{"formula": "TaRhCuGa (110)", "sg": "#216", "case": "6.5 Å film", "xc": "optB88-vdW", "remark": "doubtful: it includes the strain energy of another functional's geometry", "E_surf [J/m²]": 1.8}
{"formula": "GdMn2Si2", "sg": "#139", "xc": "PBEsol+SOC", "magnetic moment per atom [μB/atom]": 2.1, "expt.": "saturation moment per atom = 0.874 μB (ThCr2Si2 type, powder, 4.2 K, at 20 kOe, Faraday method)"}
{"formula": "Ti2Ni (110)", "sg": "#139", "case": "12.6 Å film", "xc": "DFT (r2SCAN)", "workfunction [eV]": 3.9}
{"formula": "WC-type molybdenum monocarbide", "case": "B replacing C, 1 in 18", "xc": "DFT (r2SCAN)", "ΔE_sub [eV]": 0.7}
{"formula": "ordered BeSn0.5Si0.5As2", "sg": "#82", "case": "Mg replacing Be (site 2 of 2), 1 in 10", "xc": "DFT (r2SCAN)", "ΔE_sub [eV]": -0.4}
{"formula": "Hf3CoGe2", "sg": "#62", "xc": "r2SCAN+rVV10", "volume [Å³ per atom]": 18}
{"formula": "IrNi3", "sg": "#123", "case": "Pt replacing Ir, 1 in 8", "xc": "DFT (r2SCAN)", "cell parameter a [Å]": 2.594, "lattice parameter c [Å]": 6.957, "⟨d_NN⟩ (dopant site, 12-fold coordination) [Å]": 2.606, "relative change in volume per atom [%]": 0.270}
{"formula": "ordered Si0.5Ge0.125Sn0.375", "sg": "#156", "case": "neutral Ge vacancy, 32-atom cell, from the pure elements", "xc": "SevenNet-0 (machine-learned potential)", "formation energy [eV]": 0.3}
{"formula": "CuAl2-type Ta2Ni", "sg": "#140", "xc": "PET-OMat-S (machine-learned potential)", "Hill shear modulus [GPa]": 71.03, "polycrystalline Young's modulus (Hill) [GPa]": 190.9, "stiffness matrix element C11 [GPa]": 300.5, "stiffness matrix element C12 [GPa]": 168.4, "stiffness matrix element C13 [GPa]": 142.7, "stiffness matrix element C33 [GPa]": 325.2}
{"formula": "V2O3", "sg": "Ia-3", "case": "Mn substituting for V (site 1 of 2), 1 in 16", "xc": "DFT-PBEsol", "average DOS within approximately ±0.4 eV of the Fermi level [states/eV per atom]": 0.693, "spin polarization near E_F [%]": 94.27, "total magnetic moment per cell [Bohr magnetons]": 33.98, "maximum site-projected spin moment [Bohr magnetons]": 3.874}
{"formula": "orthorhombic lanthanum tantalate", "case": "Ba replacing La, 1 in 4", "xc": "DFT-PBEsol", "total magnetic moment per cell [Bohr magnetons]": 1, "maximum site-projected spin moment [Bohr magnetons]": 0.251}
{"formula": "ZrPdGe (010)", "sg": "#11", "case": "7.9 Å film", "xc": "DFT (r2SCAN)", "workfunction [eV]": 4.3}